{"formula": "GeCSi6", "sg": "No. 8", "xc": "r2SCAN meta-GGA", "density of states within about 0.2 eV of the Fermi energy [states/eV per atom]": 0.028}
{"formula": "Al4Ba", "sg": "No. 139", "xc": "r2SCAN+D3(BJ)", "density of states within about 0.2 eV of the Fermi energy [states/eV per atom]": 0.244}
{"formula": "AgGa2", "sg": "I4/mmm", "xc": "DFT (PBEsol)", "density of states within about 0.2 eV of the Fermi energy [states/eV per atom]": 0.398, "Fermi velocity averaged over the Fermi surface [10⁵ m/s]": 10.92}
{"formula": "SnLiSc", "sg": "No. 216", "xc": "DFT (PBE)", "density of states within about 0.2 eV of the Fermi energy [states/eV per atom]": 0.199, "Fermi velocity averaged over the Fermi surface [10⁵ m/s]": 3.759, "G_H [GPa]": 32.23, "isotropic Young's modulus in the Voigt–Reuss–Hill (VRH) scheme [GPa]": 80.27, "second-order elastic constant C11 [GPa]": 85.12, "second-order elastic constant C12 [GPa]": 36.29}
{"formula": "NiIrRuSi6", "sg": "No. 44", "xc": "RPBE", "density of states within about 0.2 eV of the Fermi energy [states/eV per atom]": 0.361}
{"formula": "BiCuCs2Br6", "sg": "No. 123", "xc": "revPBE", "remark": "doubtful", "density of states within about 0.2 eV of the Fermi energy [states/eV per atom]": 0.178}
{"formula": "L10 FeNi", "sg": "No. 123", "measured": "Fe0.5Ni0.5 (alloy, Fm-3m): ordered moment = 2.6 μB (for Fe, neutron diffraction and magnetometry)", "xc": "DFT (PBE)", "density of states within about 0.2 eV of the Fermi energy [states/eV per atom]": 0.638, "Fermi velocity averaged over the Fermi surface [10⁵ m/s]": 4.685, "spin polarization P close to the Fermi level [%]": -44.28, "highest spin magnetic moment among all atomic sites [μB]": 2.633}
{"formula": "hcp yttrium", "sg": "No. 194", "xc": "DFT-LDA", "density of states within about 0.2 eV of the Fermi energy [states/eV per atom]": 1.903}
{"formula": "Nb2TaSrO6", "sg": "No. 38", "xc": "DFT-LDA", "remark": "doubtful", "density of states within about 0.2 eV of the Fermi energy [states/eV per atom]": 0.330}
{"formula": "LiMgNdHg", "sg": "F-43m", "xc": "DFT (PBEsol)", "remark": "not the ground state", "density of states within about 0.2 eV of the Fermi energy [states/eV per atom]": 2.382, "Fermi velocity averaged over the Fermi surface [10⁵ m/s]": 1.099, "spin polarization P close to the Fermi level [%]": 55.63, "highest spin magnetic moment among all atomic sites [μB]": 3.200}
{"formula": "CrNb2Si6", "sg": "No. 21", "xc": "DFT (PBE)", "density of states within about 0.2 eV of the Fermi energy [states/eV per atom]": 0.421, "G_H [GPa]": 138.1, "isotropic Young's modulus in the Voigt–Reuss–Hill (VRH) scheme [GPa]": 329.9, "Hill-averaged Poisson ratio": 0.194, "longitudinal wave speed c_L in a polycrystal [km/s]": 8.215, "transverse wave speed c_T in a polycrystalline solid [km/s]": 5.062}
{"formula": "φ-In2Ag", "sg": "No. 140", "xc": "DFT (PBE)", "density of states within about 0.2 eV of the Fermi energy [states/eV per atom]": 0.423}